First-principles data

DFT (r2SCAN) predicts that orthorhombic Hf2ZrIn3 (space group Cmmm) has a computed band gap Eg of 0.00 eV. hybrid DFT (HSE06) predicts that tetragonal Mg30CoFeO32 (space group P4/mmm) has a computed band gap Eg of 3.25 eV. hybrid DFT (HSE06) gives Ba3Hf2O5S2 (space group I4/mmm) a computed band gap Eg of 3.75 eV. hybrid DFT (HSE06) predicts that rhombohedral Ba8Ni3Si43 (space group R32) has a computed band gap Eg of 0.00 eV. hybrid DFT (HSE06) predicts that tetragonal Sc4Sn2C (space group I4/mmm) has a computed band gap Eg of 0.00 eV. hybrid DFT (HSE06) gives tetragonal NpOAt (space group P4/nmm) a computed band gap Eg of 2.70 eV. hybrid DFT (HSE06) predicts that monoclinic Bi2NiRuO6 (space group P21/c) has a computed band gap Eg of 1.97 eV. DFT (r2SCAN) gives Sc5GaSi2 (space group I4/mcm) a computed band gap Eg of 0.00 eV. hybrid DFT (HSE06) predicts that rhombohedral FeRh2Pd (space group R-3m) has a computed band gap Eg of 0.00 eV. hybrid DFT (HSE06) gives monoclinic KCu2(SO4)2(OH)·H2O (space group Cm) a computed band gap Eg of 4.18 eV. In the lab, Na4SnGe2S6 (monoclinic) shows a band gap of 2.06 eV. DFT (r2SCAN) predicts that monoclinic Na4SnGe2S6 (space group C2) has a computed band gap Eg of 2.17 eV. DFT (r2SCAN) predicts that La2Zn3Al6 (space group P-62m) has a computed band gap Eg of 0.00 eV. hybrid DFT (HSE06) predicts that La2HfO5 (space group C2/c) has a computed band gap Eg of 4.86 eV. hybrid DFT (HSE06) predicts that MgMnCl6 (space group C2) has a computed band gap Eg of 2.05 eV. hybrid DFT (HSE06) gives tetragonal Rb3Pa2S5Cl2 (space group I4/mmm) a computed band gap Eg of 1.01 eV. r²SCAN+rVV10 gives Rb2LiVTe4 (space group Fddd) a computed band gap Eg of 0.76 eV. hybrid DFT (HSE06) gives orthorhombic TlCu2Br2Cl (space group Cmcm) a computed band gap Eg of 3.25 eV. hybrid DFT (HSE06) predicts that rhombohedral K5H4Br (space group R-3m) has a computed band gap Eg of 4.63 eV. hybrid DFT (HSE06) predicts that lapieite (CuNiSbS3) has a computed band gap Eg of 1.42 eV. hybrid DFT (HSE06) gives monoclinic Ca3NCl3 (space group P21/m) a computed band gap Eg of 3.76 eV. hybrid DFT (HSE06) predicts that orthorhombic CsNaLiH3 (space group Cmcm) has a computed band gap Eg of 3.86 eV. hybrid DFT (HSE06) gives orthorhombic Li3Mg2F7 (space group Cmc21) a computed band gap Eg of 9.94 eV. r²SCAN+rVV10 predicts that triclinic C20H14F4I2N2O4 (space group P-1) has a computed band gap Eg of 2.73 eV. hybrid DFT (HSE06) gives rhombohedral CsTlAg2F6 (space group R3) a computed band gap Eg of 2.50 eV. hybrid DFT (HSE06) predicts that tetragonal Rb4Mg3F10 (space group I4/mmm) has a computed band gap Eg of 8.90 eV. hybrid DFT (HSE06) predicts that monoclinic KV2Br6 (space group C2/m) has a computed band gap Eg of 1.13 eV. hybrid DFT (HSE06) predicts that Cs2AuBr (space group P4/mmm) has a computed band gap Eg of 2.67 eV. hybrid DFT (HSE06) gives monoclinic Cu2NiO4 (space group C2/m) a computed band gap Eg of 1.59 eV. hybrid DFT (HSE06) predicts that orthorhombic potassium lead hexanitrocuprate(II) (space group Fmmm) has a computed band gap Eg of 2.15 eV. hybrid DFT (HSE06) predicts that monoclinic LaCu2O4 (space group C2/c) has a computed band gap Eg of 1.81 eV. DFT (r2SCAN) gives monoclinic CsAc(TeO3)2 (space group C2/c) a computed band gap Eg of 3.77 eV. r²SCAN+rVV10 gives Na(H2S)(SeH) (space group C2/m) a computed band gap Eg of 3.43 eV.